Computed values

Compound & System & Method & Remark & Result \\
\hline
rutile TiO2 with 2 Ga for Ti and 1 O vacancy in 16 formula units & lowest arrangement found, stress-free, space group Cm & r2SCAN+rVV10 & not checked against measurements & average length of the bonds to titanium 1.943 Å; shortest Ti bond length 1.746 Å; ECoN(Ti) 5.7; maximum deviation of titanium from its ideal crystallographic position 0.35 Å; average length of the bonds to gallium 1.938 Å; shortest Ga bond length 1.854 Å \\
TiO$_{2}$:Y (rutile, 2 Y_Ti + 1 V_O in 8 f.u.) & lowest arrangement found, (001) film at 0% biaxial strain, space group Imm2 & r2SCAN+rVV10 & not checked against measurements & average length of the bonds to titanium 1.905 Å; shortest Ti bond length 1.763 Å; ECoN(Ti) 4.9; maximum deviation of titanium from its ideal crystallographic position 0.45 Å; average length of the bonds to yttrium 2.239 Å; shortest Y bond length 2.201 Å \\
rutile TiO$_{2}$ codoped with 1 Al_Ti and 1 Ta_Ti per 8 f.u. & lowest arrangement found, (101) film clamped to the lattice of MoO2, space group P1 & r2SCAN+rVV10 & not checked against measurements; for one orientation of the dopants & average length of the bonds to titanium 1.950 Å; shortest Ti bond length 1.782 Å; ECoN(Ti) 5.3; maximum deviation of titanium from its ideal crystallographic position 0.23 Å; average length of the bonds to aluminum 1.938 Å; shortest Al bond length 1.881 Å \\
rutile TiO2 with 1 Y for Ti and 1 Ta for Ti in 8 formula units & lowest arrangement found, stress-free, space group Cm & r2SCAN+rVV10 & not checked against measurements & average length of the bonds to titanium 1.943 Å; shortest Ti bond length 1.821 Å; ECoN(Ti) 5.5; maximum deviation of titanium from its ideal crystallographic position 0.28 Å; average length of the bonds to yttrium 2.193 Å; shortest Y bond length 2.161 Å \\
rutile-type TiO$_{2}$ with 2 substitutional Sr on the Ti sublattice and 2 vacancies on the O sublattice per 8-formula-unit cell & lowest arrangement found, stress-free, space group P1 & r2SCAN+rVV10 & not checked against measurements; the rutile cell is probably only metastable; the rutile cell is partly reconstructed; functionals give different forms of the rutile cell & average length of the bonds to titanium 1.879 Å; shortest Ti bond length 1.742 Å; ECoN(Ti) 4.5; maximum deviation of titanium from its ideal crystallographic position 1.45 Å; average length of the bonds to strontium 2.518 Å; shortest Sr bond length 2.398 Å \\
anatase TiO$_{2}$ supercell of 8 formula units with 1 Y and 1 V substituting for Ti & lowest arrangement found, stress-free, space group Cm & r2SCAN+rVV10 & not checked against measurements; functionals give different space groups & average length of the bonds to titanium 1.937 Å; shortest Ti bond length 1.794 Å; ECoN(Ti) 5.7; maximum deviation of titanium from its ideal crystallographic position 0.24 Å; average length of the bonds to yttrium 2.226 Å; shortest Y bond length 2.170 Å \\
Ge-substituted brookite TiO$_{2}$ (1 Ge replacing Ti per 16 formula units) & stress-free, space group P1 & r2SCAN+rVV10 & not checked against measurements; the brookite cell's phonons weren't tested & average length of the bonds to titanium 1.943 Å; ECoN(Ti) 5.8; average length of the bonds to germanium 1.897 Å; ECoN(Ge) 6 \\
anatase phase of TiO$_{2}$ & (001) film at +3% biaxial strain, space group P41212 & r2SCAN+rVV10 & not checked against measurements & average length of the bonds to titanium 1.961 Å; shortest Ti bond length 1.919 Å; ECoN(Ti) 5.9; maximum deviation of titanium from its ideal crystallographic position 0.10 Å; maximum deviation of oxygen from its ideal crystallographic position 0.05 Å \\
rutile-based superlattice of TiO$_{2}$ and HfO$_{2}$ layered parallel to the (110) plane & 1 and 1 cation planes in turn, stress-free, space group Pm & r2SCAN+rVV10 & not checked against measurements & average length of the bonds to titanium 1.947 Å; shortest Ti bond length 1.811 Å; ECoN(Ti) 5.1; maximum deviation of titanium from its ideal crystallographic position 0.23 Å; average length of the bonds to hafnium 2.060 Å; shortest Hf bond length 2.043 Å \\
rutile TiO$_{2}$ codoped with 1 Al_Ti and 1 Ta_Ti per 8 f.u. & lowest arrangement found, (110) film at 0% biaxial strain, space group Cm & r2SCAN+rVV10 & not checked against measurements; for one orientation of the dopants & average length of the bonds to titanium 1.950 Å; shortest Ti bond length 1.829 Å; ECoN(Ti) 5.8; maximum deviation of titanium from its ideal crystallographic position 0.16 Å; average length of the bonds to aluminum 1.919 Å; shortest Al bond length 1.889 Å \\
TiO$_{2}$:Sc (rutile, 2 Sc_Ti + 1 V_O in 8 f.u.) & lowest arrangement found, (001) film at -2% biaxial strain, space group Imm2 & r2SCAN+rVV10 & not checked against measurements & average length of the bonds to titanium 1.904 Å; shortest Ti bond length 1.767 Å; ECoN(Ti) 5.2; maximum deviation of titanium from its ideal crystallographic position 0.39 Å; average length of the bonds to scandium 2.088 Å; shortest Sc bond length 2.050 Å \\
rutile cell of 8 TiO$_{2}$ formula units with 2 Ti replaced with Ga and 2 Li inserted interstitially & lowest arrangement found, stress-free, space group C2 & r2SCAN+rVV10 & not checked against measurements; functionals give different forms of the rutile cell & average length of the bonds to titanium 1.921 Å; shortest Ti bond length 1.805 Å; ECoN(Ti) 5.2; maximum deviation of titanium from its ideal crystallographic position 0.43 Å; average length of the bonds to gallium 1.931 Å; shortest Ga bond length 1.871 Å \\
brookite TiO$_{2}$:Bi (2 Bi_Ti + 1 V_O per 16 f.u.) & lowest arrangement found, stress-free, space group P1 & r2SCAN+rVV10 & not checked against measurements; the brookite cell's phonons weren't tested & average length of the bonds to titanium 1.941 Å; ECoN(Ti) 5.6; average length of the bonds to bismuth 2.206 Å; ECoN(Bi) 4.8 \\
Si-substituted rutile TiO$_{2}$ (1 Si_Ti per 8-f.u. cell) & (101) film clamped to the lattice of RuO2, space group P-1 & r2SCAN+rVV10 & not checked against measurements & average length of the bonds to titanium 1.944 Å; shortest Ti bond length 1.876 Å; ECoN(Ti) 5.8; maximum deviation of titanium from its ideal crystallographic position 0.15 Å; average length of the bonds to silicon 1.806 Å; shortest Si bond length 1.781 Å \\
anatase TiO$_{2}$:Ba,F (1 Ba replacing Ti, 2 F replacing O, 8-formula-unit cell) & lowest arrangement found, stress-free, space group P-42m & r2SCAN+rVV10 & not checked against measurements & average length of the bonds to titanium 1.925 Å; shortest Ti bond length 1.822 Å; ECoN(Ti) 5.7; maximum deviation of titanium from its ideal crystallographic position 0.33 Å; average length of the bonds to barium 2.594 Å; shortest Ba bond length 2.581 Å \\
TiO$_{2}$:Y (rutile, 2 Y_Ti + 1 V_O in 8 f.u.) & lowest arrangement found, (110) film clamped to the lattice of MoO2, space group P1 & r2SCAN+rVV10 & not checked against measurements; the rutile cell is partly reconstructed; functionals give different space groups; for one orientation of the dopants & average length of the bonds to titanium 1.886 Å; shortest Ti bond length 1.758 Å; ECoN(Ti) 4.7; maximum deviation of titanium from its ideal crystallographic position 0.77 Å; average length of the bonds to yttrium 2.308 Å; shortest Y bond length 2.153 Å \\
anatase TiO2 with 1 Sc for Ti and 1 interstitial H in 8 formula units & lowest arrangement found, stress-free, space group Cm & r2SCAN+rVV10 & not checked against measurements & average length of the bonds to titanium 1.942 Å; ECoN(Ti) 5.8; average length of the bonds to scandium 2.073 Å; ECoN(Sc) 5.9; average length of the bonds to hydrogen 0.975 Å; ECoN(H) 1 \\
rutile TiO2 with 1 Gd for Ti and 1 Ta for Ti in 8 formula units & lowest arrangement found, stress-free, space group P1 & r2SCAN+rVV10 & not checked against measurements & average length of the bonds to titanium 1.939 Å; shortest Ti bond length 1.813 Å; ECoN(Ti) 5.4; maximum deviation of titanium from its ideal crystallographic position 0.29 Å; average length of the bonds to gadolinium 2.219 Å; shortest Gd bond length 2.185 Å \\
strontium-doped TiO$_{2}$ anatase (1 Sr in place of titanium and 1 vacant oxygen site in 8 formula units) & lowest arrangement found, stress-free, space group P1 & r2SCAN+rVV10 & not checked against measurements; the anatase cell is probably only metastable; the anatase cell is partly reconstructed & average length of the bonds to titanium 1.895 Å; shortest Ti bond length 1.746 Å; ECoN(Ti) 4.9; maximum deviation of titanium from its ideal crystallographic position 0.98 Å; average length of the bonds to strontium 2.493 Å; shortest Sr bond length 2.358 Å \\
(Er, Ta) co-doped anatase TiO$_{2}$ (1 Er_Ti + 1 Ta_Ti in 8 f.u.) & lowest arrangement found, stress-free, space group P1 & r2SCAN+rVV10 & not checked against measurements & average length of the bonds to titanium 1.940 Å; shortest Ti bond length 1.802 Å; ECoN(Ti) 5.7; maximum deviation of titanium from its ideal crystallographic position 0.27 Å; average length of the bonds to erbium 2.186 Å; shortest Er bond length 2.116 Å \\
(Al, Mo) co-doped anatase TiO$_{2}$ (2 Al_Ti + 1 Mo_Ti in 16 f.u.) & lowest arrangement found, stress-free, space group P-4m2 & r2SCAN+rVV10 & not checked against measurements & average length of the bonds to titanium 1.941 Å; shortest Ti bond length 1.891 Å; ECoN(Ti) 5.9; maximum deviation of titanium from its ideal crystallographic position 0.08 Å; average length of the bonds to aluminum 1.905 Å; shortest Al bond length 1.880 Å \\
anatase TiO2 with 1 Te for Ti in 8 formula units & stress-free, space group Cm & r2SCAN+rVV10 & not checked against measurements & average length of the bonds to titanium 1.944 Å; ECoN(Ti) 5.7; average length of the bonds to tellurium 2.044 Å; ECoN(Te) 5 \\
anatase cell of 8 TiO$_{2}$ units with neodymium replacing 1 of the titanium atoms and 1 H in the interstices & lowest arrangement found, stress-free, space group P1 & r2SCAN+rVV10 & not checked against measurements & average length of the bonds to titanium 1.940 Å; shortest Ti bond length 1.829 Å; ECoN(Ti) 5.7; maximum deviation of titanium from its ideal crystallographic position 0.33 Å; average length of the bonds to neodymium 2.318 Å; shortest Nd bond length 2.221 Å \\
anatase TiO$_{2}$:P,N (2 P replacing Ti, 2 N replacing O, 8-formula-unit cell) & lowest arrangement found, stress-free, space group P21 & r2SCAN+rVV10 & not checked against measurements & average length of the bonds to titanium 1.932 Å; ECoN(Ti) 5.4; average length of the bonds to phosphorus 1.584 Å; ECoN(P) 3.9 \\